Calculated properties

DFT-LDA gives C1 I6 Si2 Y6 (C2/m, No. 12) an energy of mixing from Y2CI2 and Y2SiI2 in the R-3m structure of 25.77 meV/atom.